Computed values

crystal  space group  method  enthalpy of formation [eV atom⁻¹]
orthorhombic CaLiO4V  Imma  r²SCAN  -2.81
monoclinic FeSe4V2  Cm  HSE06  -0.99
rhombohedral BiCaI6K  R3  vdW-DF-cx  -1.00
rhombohedral F6MgZr  R-3  r²SCAN  -3.97
monoclinic BC2Li  C2  r²SCAN  -0.29
cubic F7Li4Rh  F-43m  r²SCAN  -2.70
orthorhombic AsEuLi  Pnma  PBE  -1.06
C40 HfSn2  -  r²SCAN  -0.26
orthorhombic CsHgSe2Tl  Pmc21  r2SCAN+rVV10  -0.67
Rb4SnO4  P-1  r2SCANh  -1.61
tetragonal As2Fe4Th  P42/mnm  r²SCAN  -0.40
HfAuGa  P-6m2  r²SCAN  -0.56
rhombohedral BiKTe2  R-3m  HSE06  -0.69
orthorhombic AlF7Pb  Cmme  r2SCAN+rVV10  -2.86
orthorhombic F6SrV2  Fddd  r²SCAN  -3.41
cubic BeCo2Fe  Fm-3m  r²SCAN  -0.15